{"formula": "Re3Pt/SiO2 interface", "xc": "DFT (r2SCAN)", "remark": "a learned potential made the glass", "metal gate effective work function [eV]": 4.453, "work function of the separated electrode [eV]": 4.779, "unrelaxed work of separation [J m⁻²]": 0.744}
{"formula": "BeTe(001)/Be interface", "xc": "DFT (r2SCAN)", "interface energy [J m⁻²]": 1.71}